Calculated properties

formula, space group, theory, result
C14H14BrNO5, P21, r2SCAN+rVV10, mean Bader basin volume (C) 8.3 Å³; mean Bader basin volume (H) 6.0 Å³; mean Bader basin volume (O) 15.6 Å³; mean Bader basin volume (N) 6.6 Å³; mean Bader basin volume (Br) 35.3 Å³
TiNb4Tc5, P4/mmm, r2SCAN, mean Bader basin volume (Ti) 9.7 Å³; mean Bader basin volume (Nb) 13.5 Å³; mean Bader basin volume (Tc) 18.8 Å³
Sc2Fe12P7, Pm, r2SCAN, mean Bader basin volume (Sc) 10.2 Å³; mean Bader basin volume (Fe) 10.5 Å³; mean Bader basin volume (P) 15.7 Å³
BaSn2P2, P4_2mc, r2SCAN+rVV10, mean Bader basin volume (Ba) 29.7 Å³; mean Bader basin volume (Sn) 26.7 Å³; mean Bader basin volume (P) 32.8 Å³
Ba3Ca3As4P2, P-62m, r2SCAN+rVV10, mean Bader basin volume (Ba) 28.3 Å³; mean Bader basin volume (Ca) 16.2 Å³; mean Bader basin volume (As) 38.3 Å³; mean Bader basin volume (P) 38.1 Å³
Mg3WRh4, I4/mmm, r2SCAN, mean Bader basin volume (Mg) 5.0 Å³; mean Bader basin volume (W) 14.9 Å³; mean Bader basin volume (Rh) 21.9 Å³
Sr2GeSb2, P2_1/c, r2SCAN+rVV10, mean Bader basin volume (Sr) 21.0 Å³; mean Bader basin volume (Ge) 25.5 Å³; mean Bader basin volume (Sb) 46.7 Å³
TaV2Ir, P4_2/mmc, r2SCAN, mean Bader basin volume (Ta) 14.1 Å³; mean Bader basin volume (V) 11.0 Å³; mean Bader basin volume (Ir) 23.1 Å³
In5I6, C2/m, r2SCAN+rVV10, mean Bader basin volume (In) 28.9 Å³; mean Bader basin volume (I) 48.5 Å³
Sc4InC2S, P-6m2, r2SCAN, mean Bader basin volume (Sc) 10.5 Å³; mean Bader basin volume (In) 34.7 Å³; mean Bader basin volume (C) 18.2 Å³; mean Bader basin volume (S) 23.1 Å³
Ba8AgAs5, I-4, r2SCAN+rVV10, mean Bader basin volume (Ba) 29.4 Å³; mean Bader basin volume (Ag) 40.8 Å³; mean Bader basin volume (As) 43.5 Å³
Na2Mg3Cl8, R-3m, r2SCAN, mean Bader basin volume (Na) 9.7 Å³; mean Bader basin volume (Mg) 5.5 Å³; mean Bader basin volume (Cl) 32.3 Å³
PbBiO(PO4), P-1, r2SCAN, mean Bader basin volume (Pb) 21.1 Å³; mean Bader basin volume (Bi) 20.8 Å³; mean Bader basin volume (P) 2.8 Å³; mean Bader basin volume (O) 15.5 Å³
Ba2AgO2F2, I4/mmm, r2SCAN, mean Bader basin volume (Ag) 20.1 Å³; mean Bader basin volume (Ba) 23.3 Å³; mean Bader basin volume (O) 13.6 Å³; mean Bader basin volume (F) 16.0 Å³
Fe2CoPt4Cu, P4mm, r2SCAN, mean Bader basin volume (Fe) 9.9 Å³; mean Bader basin volume (Co) 9.9 Å³; mean Bader basin volume (Pt) 17.3 Å³; mean Bader basin volume (Cu) 10.3 Å³
Cs2SnAsH, P2_1/m, r2SCAN+rVV10, mean Bader basin volume (Cs) 40.7 Å³; mean Bader basin volume (Sn) 35.8 Å³; mean Bader basin volume (As) 41.6 Å³; mean Bader basin volume (H) 11.8 Å³
Mn2CrGa, P4/mmm, r2SCAN, mean Bader basin volume (Mn) 13.8 Å³; mean Bader basin volume (Cr) 13.5 Å³; mean Bader basin volume (Ga) 17.0 Å³
SrY4Al5, P4/mmm, r2SCAN, mean Bader basin volume (Sr) 20.7 Å³; mean Bader basin volume (Y) 17.8 Å³; mean Bader basin volume (Al) 30.9 Å³
CaLa2Ru, R3m, r2SCAN, mean Bader basin volume (Ca) 44.5 Å³; mean Bader basin volume (La) 33.9 Å³; mean Bader basin volume (Ru) 31.3 Å³
Sr2Au3ZnSn4, P-4m2, r2SCAN, mean Bader basin volume (Sr) 20.3 Å³; mean Bader basin volume (Au) 28.8 Å³; mean Bader basin volume (Zn) 18.8 Å³; mean Bader basin volume (Sn) 25.6 Å³
Cs3KTc2O8, C2/m, r2SCAN, mean Bader basin volume (Cs) 35.6 Å³; mean Bader basin volume (K) 18.9 Å³; mean Bader basin volume (Tc) 12.2 Å³; mean Bader basin volume (O) 18.9 Å³
α-Zr(HPO4)2·H2O, -, r2SCAN+rVV10, mean Bader basin volume (Zr) 9.9 Å³; mean Bader basin volume (H) 1.9 Å³; mean Bader basin volume (P) 2.8 Å³; mean Bader basin volume (O) 16.5 Å³
YSc3Ni8, P3m1, r2SCAN, mean Bader basin volume (Y) 14.1 Å³; mean Bader basin volume (Sc) 10.9 Å³; mean Bader basin volume (Ni) 15.0 Å³
YPd4Zn3, R-3m, r2SCAN, mean Bader basin volume (Y) 14.2 Å³; mean Bader basin volume (Pd) 19.1 Å³; mean Bader basin volume (Zn) 12.5 Å³
Tl2Cu2MnTe4, C2/m, r2SCAN+rVV10, mean Bader basin volume (Tl) 29.2 Å³; mean Bader basin volume (Cu) 14.2 Å³; mean Bader basin volume (Mn) 13.2 Å³; mean Bader basin volume (Te) 33.9 Å³
BaCu, Pnma, r2SCAN, mean Bader basin volume (Ba) 38.4 Å³; mean Bader basin volume (Cu) 32.1 Å³
CoGa2, Cmcm, r2SCAN, mean Bader basin volume (Co) 13.0 Å³; mean Bader basin volume (Ga) 13.8 Å³
C11H18O3, P2_1, r2SCAN+rVV10, mean Bader basin volume (C) 8.6 Å³; mean Bader basin volume (H) 6.5 Å³; mean Bader basin volume (O) 15.8 Å³
Ba8Y4CuW3O24, I4/mmm, r2SCAN+U, mean Bader basin volume (Ba) 23.0 Å³; mean Bader basin volume (Y) 11.9 Å³; mean Bader basin volume (Cu) 8.9 Å³; mean Bader basin volume (W) 8.4 Å³; mean Bader basin volume (O) 13.9 Å³
Hf2Co2Sn, Cmmm, r2SCAN, mean Bader basin volume (Hf) 14.7 Å³; mean Bader basin volume (Co) 15.5 Å³; mean Bader basin volume (Sn) 26.3 Å³
BaAg4Si2, Cmmm, r2SCAN, mean Bader basin volume (Ba) 24.5 Å³; mean Bader basin volume (Ag) 19.8 Å³; mean Bader basin volume (Si) 19.9 Å³
La2ScZn, Imm2, r2SCAN, mean Bader basin volume (La) 30.6 Å³; mean Bader basin volume (Sc) 21.9 Å³; mean Bader basin volume (Zn) 30.1 Å³